Simulation summary

According to PBEsol, Ga5Al3P8 (R3m) has an electron effective mass m* of 0.39 m0. At the r²SCAN+D3(BJ) level, hexachlorobenzene (C6Cl6) shows an electron effective mass m* of 0.82 m0. At the r2SCAN level, Cd3MgSeTe3 (P3m1) shows an electron effective mass m* of 0.14 m0. According to rVV10, W4S2Te3Se3 (Pm) has an electron effective mass m* of 0.53 m0. At the r2SCAN level, HgZn3S3Se (Amm2) shows an electron effective mass m* of 0.14 m0. According to r²SCAN+D3(BJ), C4H12F4O2Te2Sn2 (P-1) has an electron effective mass m* of 0.96 m0. According to r²SCAN+D3(BJ), I3F (Cmc2_1) has an electron effective mass m* of 0.41 m0. At the PBEsol level, Ag3BrI2 (Imm2) shows an electron effective mass m* of 0.16 m0. According to HSE06, Cs6TeSO8F2 (F-43m) (-3% biaxial strain in the (111) plane) has an electron effective mass m* of 0.75 m0. According to r2SCAN, Al2LuLaO6 (P4/mmm) (3 GPa) has an electron effective mass m* of 0.51 m0. At the r²SCAN+D3(BJ) level, C6BrI2N3O6 (C2) (remark: doubtful) shows an electron effective mass m* of 4.26 m0. According to r2SCAN, In2CaSiO6 (Cc) ((001)-plane biaxial strain: -3.6%) has an electron effective mass m* of 0.36 m0. According to GFN1-xTB (tight binding), B6As5Sb (Pm) has an electron effective mass m* of 0.33 m0. According to rev-vdW-DF2, WSe2 (P-6m2) (2 GPa) has an electron effective mass m* of 0.52 m0. At the r2SCAN level, GaScY2N4 (Fmmm) (remark: doubtful) shows an electron effective mass m* of 0.28 m0. According to r2SCAN, cubic SnK2Cl6 (Fm-3m) has an electron effective mass m* of 0.48 m0.